| Compound | Case | Functional | Remark | Result |
|---|---|---|---|---|
| non-crystalline SiO2 with 4.1 surface OH groups per square nanometer | reaction O-H* + Ru(tmm)(CO)3 → O-Ru(CO)3(tmm·H)* (Ru(tmm)(CO)3 = tricarbonyl(trimethylenemethane)ruthenium) at a full inhibitor layer of octylphosphonic acid (bound by OctPO3H2 + OH* → PC8H18O3* + H2O; 4.1 per nm²), less one molecule per cell,, 10 Pa gas pressure, 1.45 nm² cell | transition-state theory on rev-vdW-DF2//r2SCAN+rVV10 | not checked against measurements; an unconfirmed saddle; one patch of a glass that a learned potential made; the product can fall back, so it assumes a further step that takes 1 s; the reference layer relaxed to a lower form; the slab has a lower form; with estimated vibrations | base-10 logarithm of the per-site net rate in s⁻¹ at 150 °C, assuming no competing reactions -29.4; base-10 logarithm of the per-site net rate in s⁻¹ at 250 °C, assuming no competing reactions -26.5; base-10 logarithm of the per-site net rate in s⁻¹ at 350 °C, assuming no competing reactions -24.6 |
| non-crystalline HfO2 with 6.7 surface OH groups per square nanometer | reaction O-H* + Hf(OiPr)4 → O-Hf(OiPr)3* + iPrOH (Hf(OiPr)4 = tetraisopropoxohafnium), 10 Pa gas pressure, 2.39 nm² cell | transition-state theory on HSE06-D3(BJ)//r2SCAN+rVV10 | r2SCAN+rVV10 missed its lab check on sticking probabilities; one patch of a glass that a learned potential made | base-10 logarithm of the per-site net rate in s⁻¹ at 150 °C, assuming no competing reactions 0.0; base-10 logarithm of the per-site net rate in s⁻¹ at 250 °C, assuming no competing reactions 3.2; base-10 logarithm of the per-site net rate in s⁻¹ at 350 °C, assuming no competing reactions 4.0; base-10 logarithm of the per-site net rate in s⁻¹ at 450 °C, assuming no competing reactions 4.0 |
| bare TiN(100) | TiBr4 adsorbed on a full inhibitor layer of aniline (bound by aniline → C6H6N* + ½ H2; 4.5 per nm²), less one molecule per cell,, 1.78 nm² cell, gas at 10 Pa | transition-state theory on rev-vdW-DF2//r2SCAN+rVV10 | not checked against measurements; with estimated vibrations | log₁₀ of the equilibrium fractional surface coverage of the undissociated molecule at 400 °C, reactions excluded -9.8 |
| clean c-TaN(100), distorted | reaction Mo(PhEt)2 → C16H19Mo* + H* (by C-H scission, with the H going to the surface's N; Mo(PhEt)2 = bis(ethylbenzene)molybdenum), 1.54 nm² surface unit cell | r2SCAN+rVV10 | not checked against measurements; a structure isn't fully relaxed; the ideal slab's distortion is peculiar to this cell | energy change of reaction from isolated reactants to adsorbed products -1.62 eV |
| bare Mo(110) surface | reaction MoCl5 → MoCl4* + Cl* at a full inhibitor layer of CF3C2H4SH (bound by CF3C2H4SH → C3H4SF3* + ½ H2; 5.9 per nm²), 10 Pa gas pressure, 1.54 nm² cell | transition-state theory on optB88-vdW//r2SCAN+rVV10 | not checked against measurements; from a constrained structure, not a true saddle; the final products' energy is unknown; the top may be a constrained point on the way into the layer; with estimated vibrations | base-10 logarithm of the per-site net rate in s⁻¹ at 250 °C, assuming no competing reactions -52.1; base-10 logarithm of the per-site net rate in s⁻¹ at 400 °C, assuming no competing reactions -40.7; base-10 logarithm of the per-site net rate in s⁻¹ at 550 °C, assuming no competing reactions -33.4 |
| bare Cu(111) surface | reaction [C8H17S]* + Ru(tmm)(CO)3 → [C8H17S]Ru(tmm)(CO)2* + CO (Ru(tmm)(CO)3 = tricarbonyl(trimethylenemethane)ruthenium) at a full inhibitor layer of 1-octanethiol (bound by OctSH → C8H17S* + ½ H2; 6.1 per nm²), less one molecule per cell,, 10 Pa gas pressure, 1.48 nm² cell | transition-state theory on rev-vdW-DF2//r2SCAN+rVV10 | not checked against measurements; a structure isn't fully relaxed; from a constrained structure, not a true saddle; other bonds change too; the final products' energy is unknown; with estimated vibrations | base-10 logarithm of the per-site net rate in s⁻¹ at 150 °C, assuming no competing reactions -36.7; base-10 logarithm of the per-site net rate in s⁻¹ at 250 °C, assuming no competing reactions -29.9; base-10 logarithm of the per-site net rate in s⁻¹ at 350 °C, assuming no competing reactions -25.2 |
| β-Si3N4(0001) with 6.0 Si-H and 6.0 NH per nm² | reaction N-H* + Ru(tmm)(CO)3 → N-Ru(CO)3(tmm·H)* (Ru(tmm)(CO)3 = tricarbonyl(trimethylenemethane)ruthenium), 1.50 nm² cell | rev-vdW-DF2//r2SCAN+rVV10 | not checked against measurements | reaction energy from the separated reactants to the adsorbed products, with the surface annealed 0.35 eV |
| Ru(0001), with a quarter layer of O in hcp hollows (2×2) | reaction Ru(tmm)(CO)3 → Ru(tmm)(CO)2* + CO* (Ru(tmm)(CO)3 = tricarbonyl(trimethylenemethane)ruthenium) at a full inhibitor layer of (dimethylamino)trimethylsilane (bound by SiMe3(NMe2) → SiC3H9* + C2H6N*; 1.1 per nm²), less one molecule per cell,, 1.76 nm² cell, gas at 10 Pa | transition-state theory on r2SCAN+rVV10 | not checked against measurements; with estimated vibrations | Arrhenius activation energy Ea with the adsorbed state as initial state, T = 250 °C 0.52 eV; log10 of the prefactor of the reaction from the adsorbed state in s⁻¹ at 250 °C 13.1; log10(k/s⁻¹) from the adsorbed state at 250 °C 8.1; log kb (base 10, backward reaction, s⁻¹) at 250 °C 5.5; log10 of the site-normalised forward rate (s⁻¹) at 250 °C, reverse step neglected 4.2 |
| Co native oxide surface model: wurtzite CoO(0001), 5.7 OH/nm², all bridging | reaction Mo(PhEt)2 → Mo(PhEt)* + PhEt (Mo(PhEt)2 = bis(ethylbenzene)molybdenum), 10 Pa gas pressure, 1.40 nm² cell | transition-state theory on HSE06-D3(BJ)//r2SCAN+rVV10 | r2SCAN+rVV10 missed its lab check on sticking probabilities; a lower path may exist | base-10 logarithm of the per-site net rate in s⁻¹ at 150 °C, assuming no competing reactions -3.3; base-10 logarithm of the per-site net rate in s⁻¹ at 250 °C, assuming no competing reactions -2.9; base-10 logarithm of the per-site net rate in s⁻¹ at 350 °C, assuming no competing reactions -2.6; base-10 logarithm of the per-site net rate in s⁻¹ at 450 °C, assuming no competing reactions -2.4 |
| bare W(110) | reaction [C4H9S]* + HfCp(NMe2)3 → NMe2* + [C4H9S]Hf(C5H5)(NMe2)2 (HfCp(NMe2)3 = (cyclopentadienyl)tris(dimethylamido)hafnium) at a full inhibitor layer of butanethiol (bound by BuSH → C4H9S* + ½ H2; 6.1 per nm²), 1.48 nm² cell | optB88-vdW//r2SCAN+rVV10 | not checked against measurements; an inhibitor lifts off the surface, over an unknown barrier; from a constrained structure, not a true saddle | apparent activation energy relative to the separated reactants 7.91 eV; Ea from the adsorbed state 8.63 eV |
| amorphous InGaZnO4 with 6.9 OH per nm² | reaction [C6H5N]H* + Ru(EtCp)2 → [C6H5N]Ru(EtCp)* + EtCpH (Ru(EtCp)2 = bis(ethylcyclopentadienyl)ruthenium) at a full inhibitor layer of aniline (bound by aniline + OH* → C6H6N* + H2O; 4.3 per nm²), 1.16 nm² cell, gas at 10 Pa | transition-state theory on r2SCAN+rVV10 | not checked against measurements; from a constrained structure, not a true saddle; its electronic state is in doubt; one patch of a glass that a learned potential made; the slab has a lower form; with estimated vibrations | log10 of the prefactor of the reaction from the adsorbed state in s⁻¹ at 250 °C 13.0; log10(k/s⁻¹) from the adsorbed state at 250 °C -48.2 |
| a-MoO3 with 4.1 OH/nm² (Mo native oxide model) | tetrakis(dimethylamido)hafnium adsorbed on a full inhibitor layer of 3-hexyne (bound by hexyne + H* → C6H11*; 2.7 per nm²), less one molecule per cell,, 1.46 nm² surface unit cell | transition-state theory on r2SCAN+rVV10 | not checked against measurements; one patch of a glass that a learned potential made; with estimated vibrations | Ea(molecular desorption, 250 °C) in the Arrhenius rate law 0.97 eV; log10(ν_des / s⁻¹) for desorption of the intact molecule at 250 °C 19.1; base-10 logarithm of the rate constant for desorption of the intact molecule in s⁻¹ at 150 °C 7.5; base-10 logarithm of the rate constant for desorption of the intact molecule in s⁻¹ at 250 °C 9.8; base-10 logarithm of the rate constant for desorption of the intact molecule in s⁻¹ at 350 °C 11.2 |
| Cu2O(100) with 5.6 bridging OH/nm² (model of native copper oxide) | reaction O-[C6H11]* + HfCl4 → O-HfCl3* + [C6H11]Cl at a full inhibitor layer of 3-hexyne (bound by hexyne + H* → C6H11*; 2.8 per nm²), 10 Pa gas pressure, 1.43 nm² cell | transition-state theory on optB88-vdW//r2SCAN+rVV10 | not checked against measurements; a higher saddle may lie on the way; an unconfirmed saddle; with estimated vibrations | log10(k/s⁻¹) from the adsorbed state at 250 °C -16.6 |
| amorphous Al2O3 with 7.2 OH per nm² | diethylzinc adsorbed on a full inhibitor layer of (dimethylamino)trimethylsilane (bound by SiMe3(NMe2) + H* → SiC3H9* + C2H7N; 2.7 per nm²), 1.11 nm² cell | r2SCAN+rVV10 | not checked against measurements; one patch of a glass that a learned potential made; the slab has a lower form | molecular E_ads, negative for exothermic adsorption -0.75 eV |
| Co(0001) surface with a full monolayer of hydrogen adsorbed at fcc sites | reaction Ru(EtCp)2 → Ru(EtCp)* + EtCp* (Ru(EtCp)2 = bis(ethylcyclopentadienyl)ruthenium), 0.84 nm² surface unit cell | rev-vdW-DF2//r2SCAN+rVV10 | not checked against measurements | energy change of reaction from isolated reactants to adsorbed products 0.69 eV |